DFT results

Sc6TeSe (space group Amm2), +1% biaxial strain in the (001) plane / HSE06 hybrid DFT / energy relative to the unstrained cell: 2.295 meV/atom / mean in-plane stress, positive in tension: 1.487 GPa
ScAg2O4 (space group I41/a), -1.5% uniaxial strain along [001] / PET-MAD-S 1.6 (machine-learned potential) / energy relative to the unstrained cell: 1.667 meV/atom / uniaxial stress, positive in tension: -3.209 GPa
α-As2Te3 (space group C2/m), +3% uniaxial strain along [001] / rev-vdW-DF2 / energy relative to the unstrained cell: 2.813 meV/atom / uniaxial stress, positive in tension: 1.071 GPa
NiB4 (space group R-3m), +0.8% biaxial strain in the (0001) plane / PET-OMat-S (machine-learned potential) / energy relative to the unstrained cell: 1.189 meV/atom / mean in-plane stress, positive in tension: 3.257 GPa
NaCl-type gallium(III) nitride, +1.5% (110) biaxial strain, out-of-plane dimension fixed / DFT (PBEsol) / energy relative to the unstrained cell: 7.438 meV/atom / mean in-plane stress, positive in tension: 8.162 GPa
trigonal RuCo₆Ag₃ (space group P3m1, No. 156), uniaxially strained by +3.6% along [11̄00], zero transverse strain / HSE06 hybrid DFT (remark: doubtful) / energy relative to the unstrained cell: 9.564 meV/atom / uniaxial stress, positive in tension: 5.703 GPa
hexagonal Co₃Ni (space group P6̄m2, No. 187), (0001)-plane biaxial strain: +1% / PET-OMat-S (machine-learned potential) / energy relative to the unstrained cell: 2.502 meV/atom / mean in-plane stress, positive in tension: 3.615 GPa
MnAg2 (space group C2/m), +1.5% biaxial strain in the (010) plane, other dimensions held / PET-OMat-S (machine-learned potential) / energy relative to the unstrained cell: 4.357 meV/atom / mean in-plane stress, positive in tension: 2.621 GPa
chalcopyrite copper indium sulfide, ε_[100] = +1%, uniaxial / DFT (PBEsol) / energy relative to the unstrained cell: 0.261 meV/atom / uniaxial stress, positive in tension: 0.446 GPa
cubic CuAg₇ (space group Fm3̄m, No. 225), (100)-plane biaxial strain: +2% / MACE-MPA-0 (machine-learned potential) / energy relative to the unstrained cell: 5.913 meV/atom / mean in-plane stress, positive in tension: 2.679 GPa
rhombohedral GeBi₂Te₄ (space group R3̄m, No. 166), uniaxially strained by -3.6% along [112̄0], zero transverse strain / DFT-LDA / energy relative to the unstrained cell: 12.17 meV/atom / uniaxial stress, positive in tension: -3.603 GPa
tetragonal Ni₃Ag₃Sn₂ (space group P4mm, No. 99), -3.6% (001) biaxial strain, out-of-plane dimension fixed / DFT (PBEsol) (remark: doubtful) / energy relative to the unstrained cell: 38.61 meV/atom
Y5P4Sb (space group R-3m), -4.5% biaxial strain in the (10-10) plane / PET-OMAD-S (machine-learned potential) / energy relative to the unstrained cell: 48.14 meV/atom / mean in-plane stress, positive in tension: -7.609 GPa
rutile lead(IV) oxide, +1% (110) biaxial strain, out-of-plane dimension fixed / SCAN+rVV10 / energy relative to the unstrained cell: 2.514 meV/atom / mean in-plane stress, positive in tension: 3.991 GPa
antiperovskite Ca₃SnO, ε_[111] = -0.75%, uniaxial / DFT (PBEsol) / energy relative to the unstrained cell: 0.529 meV/atom / uniaxial stress, positive in tension: -0.953 GPa
Nb2MoO8 (space group Cmm2), -3.6% uniaxial strain along [010], other dimensions held / r2SCAN meta-GGA / energy relative to the unstrained cell: 22.23 meV/atom / uniaxial stress, positive in tension: -13.74 GPa